With r2SCAN, we obtain for the (0001) surface of Ti5Si (R32) (ending in 3 Ti over Ti) a work function φ of 4.5 eV.
Calculations on the (112) tetragonal YPt2Si2 surface (P4/nmm) (PtSi-terminated, with Y2Pt2Si2 beneath) with r2SCAN yield a work function φ of 4.2 eV.
Calculations on the (010) monoclinic W3Mo surface (P2/m) (WMo-terminated, with 2 W beneath) with r2SCAN yield a work function φ of 4.7 eV.
With r2SCAN, we obtain for the (010) orthorhombic ThReB4 surface (Cmmm) (Th-terminated, with 2 B beneath) a work function φ of 3.1 eV.